A C atom (bonded to 3 H and Al) of intact adsorbed AlMe2Cl on bare C54-TiSi2(001) (coverage 0.64 per nm²) was studied in PBEsol ΔSCF on r2SCAN+rVV10 geometries (remark: not checked against measurements; the thin slab distorts; the surface is metastable, as it has a lower form; at best metastable, as a reacted form is lower), where its ΔBE(C 1s) vs. C bonded to 3 H and Al in AlMe2Cl(g) (adsorbate-free surface work function added) equals -2.32 eV.
Within PBE0-D3(BJ)//ωB97X-D3(BJ), the Mo(CO)5⁻ + PH3 channel of dissociative attachment to Mo(CO)5(PH3) in the gas phase (remark: not checked against measurements) is found to have a thermodynamic threshold (T = 0 K) of -0.52 eV.
Within DD-RSH-CAM, Ti on Al's site in YAG (Y3Al5O12) (Ia-3d) (on the 16a site with 6 O neighbours at a mean 1.92 Å) is found to have a closest titanium–oxygen distance, charge state +1 of 1.94 Å, a displacement of Ti from the lattice site in charge state +1 of 0.00 Å, a closest titanium–oxygen distance, charge state 0 of 1.99 Å, a displacement of Ti from the lattice site in charge state 0 of 0.00 Å, a closest titanium–oxygen distance, charge state -1 of 2.13 Å and a displacement of Ti from the lattice site in charge state -1 of 0.00 Å.
H atom elimination from SbH2 upon gas-phase electron capture to leave the SbH⁻ anion was studied in B2GP-PLYP-D3(BJ)//ωB97X-D3(BJ) (remark: not checked against measurements), where its thermodynamic threshold (T = 0 K) equals 1.36 eV.
gaseous SbOBr⁺ (doublet, cation of: bromooxoantimony) was studied in ωB97X-D3(BJ), where its Hirshfeld atomic charge of Sb equals 0.94 e, its Hirshfeld atomic charge of O equals -0.09 e, its Hirshfeld atomic charge of Br equals 0.15 e, its Hirshfeld ρs(Sb) equals 0.00, its Hirshfeld ρs(O) equals 0.93 and its Hirshfeld ρs(Br) equals 0.08.
An O atom (bonded to 1 Ga and 2 Zn at 1.84 to 1.96 Å) in a-InGaZnO4 (low density, 5.53 g/cc) (defect-free, quenched sample 1) was studied in r2SCAN with semicore states (remark: such values missed their lab check; a learned potential made the glass), where its ¹⁷O QCC (C_Q) equals 4.22 MHz.
An O atom (neighbours Ga at 1.87 Å (which has 4 O), Ga at 1.89 Å (5 O), Ga at 1.89 Å (4 O); 3.48 Å from the defect) at an O vacancy holding two H (charge 0; as two H on metals; the missing O was bonded to 3 Ga; nearest metals Ga at 1.6 Å, Ga at 1.8 Å, Ga at 2.7 Å, Ga at 2.8 Å and Ga at 3.4 Å) in amorphous Ga2O3 was studied in DFT (r2SCAN) (remark: such values missed their lab check; a learned potential made the glass), where its ¹⁷O QCC (C_Q) equals 6.49 MHz and its quadrupole asymmetry parameter η equals 0.31.
Within ωB97M-V//ωB97X-D3(BJ), the gas-phase dissociation WCl5(NHMe)⁺ → WCl5⁺ + NHMe (remark: not checked against measurements; the ion is at best metastable) is found to have an energy change on dissociation at 0 K of 1.89 eV.
Mn on the Si site at the (011) twin boundary in MnP-type NiSi (one solute atom per 0.66 nm²) was studied in DFT (r2SCAN) (remark: not checked against measurements), where its Rice-Wang embrittlement energy per solute atom, signed negative for embrittlers and positive for cohesion enhancers, solute at its lowest-energy site on either fracture surface equals -0.56 eV, its ΔW_sep (solute at its lowest-energy fracture-surface site) equals -0.14 J m⁻² and its free surface segregation energy E_seg (bulk NiSi substitutional reference, solute in its lowest-energy site on either fracture surface, exothermic negative) equals -0.44 eV.
Within ωB97M-V//ωB97X-D3(BJ), the reaction MnBr(CO)4⁺(g) → Mn(CO)4⁺(g) + Br(g) (remark: not checked against measurements; far from the other functionals; a ground state's spin is unsure) is found to have an energy change on dissociation at 0 K of 2.59 eV.
Within ωB97X-D3(BJ), gaseous norbornadiene (name: bicyclo[2.2.1]hepta-2,5-diene) is found to have a least positive CH fragment charge (Hirshfeld) of -0.01 e, a maximum Hirshfeld partial charge among the CH groups of 0.01 e and a Hirshfeld fragment charge q(CH2) of 0.02 e.
The band of the O-H stretch of hydrogen-bonded OH bonded to Si (one mode per cell) at the reacting site after the step O-H* + SiMe3(NMe2) → O-SiMe3* + HNMe2 on 4H-SiC(0001) with one Si–OH bond at every outermost Si atom (1.0 nm² cell) was studied in DFT-PBEsol (remark: an idealized termination; the product may have lower forms), where its mean bond length ⟨r⟩ of the stretching bonds equals 0.979 Å.
The F–vacancy complex (FO–VO) in rutile GeO2 (in its lowest form at each charge) was studied in DD-r2SCAN (remark: the pair may not be bound; not checked against measurements), where its Ω_rel for q = +3 with EF at the valence-band maximum equals 5.5 Å^3, its defect relaxation volume in charge state +3 at EF = E_CBM equals 30.5 Å^3, its linear strain dependence of the formation energy under in-plane biaxial tension on (001), defect charge +3, Fermi level pinned at the valence band edge equals -106 meV/%, its dE_f/dε for uniaxial stress ∥ [100] (ε > 0 in tension, q = +3, EF = E_VBM, min. over orientations) equals -32 meV/% and its maximum strain derivative of the defect formation energy over orientations, uniaxial tension along [100], charge state +3, Fermi level at the VBM equals -24 meV/%.
Sn in place of one Pd atom in the top plane of the Pd(100) surface was studied in RPBE on rescaled rev-vdW-DF2 geometries (remark: the same calculation in rev-vdW-DF2 missed its lab check on pure metals), where its E_f(Sn_Pd) with μ_Sn from solid α-Sn and μ_Pd from solid Pd equals -2.28 eV and its segregation energy relative to the equivalent site 3.9 Å below the surface (negative if this site is favored) equals -0.14 eV.
Within DFT-PBEsol, a substrate-free layer, 2.97 nm thick, parallel to the (0001) plane of Co (P63/mmc) (15 atomic layers) is found to have a N(EF) of 0.863 states/(eV atom).
Within ωB97M-V/SMD//B3LYP-D4, the breaking of the silicon-silicon bond in SiH(SiH3)2-SiH3 (a molecular model of silicon) by NH3 under aqueous conditions (3 further explicit waters, etchant at 1 mol/L, direct path with no adduct) (remark: this method missed its lab check) is found to have a gas-phase electronic contribution to the activation free energy at 25 °C of 139.3 kJ mol⁻¹, a continuum solvation contribution to ΔG‡ at 25 °C of -24.9 kJ mol⁻¹, a ΔZPE‡ at 25 °C of -11.5 kJ mol⁻¹, a thermal enthalpy contribution to the Gibbs free energy of activation at 25 °C of 2.6 kJ mol⁻¹ and a −TΔS‡ at 25 °C of 44.8 kJ mol⁻¹.